Computed values

harmonic transition-state theory on optB88-vdW//rev-vdW-DF2 run on the reaction Ti(HN(CH3)2)(N(CH3)2)(NH2)* → Ti(N(CH3)2)(NH2)* + HN(CH3)2* on N/Ti-terminated TiN(100) (remark: the same calculation in rev-vdW-DF2 missed its lab check on barriers) finished: log10(k_f/s⁻¹) at 200 °C = 7.9, log10(k_f/s⁻¹) at 300 °C = 9.0, log10(k_f/s⁻¹) at 400 °C = 9.7, 300 °C reverse rate constant per site at unit coverages, log10(k/s⁻¹) = 8.1
B2GP-PLYP-D3(BJ)//ωB97X-D3(BJ) run on the gas-phase dissociative ionization e⁻ + Rh(C5Me5)(CO)2 → Rh(CO)2 + C5Me5⁺ + 2 e⁻ (remark: not checked against measurements) finished: thermochemical threshold at 0 K = 10.90 eV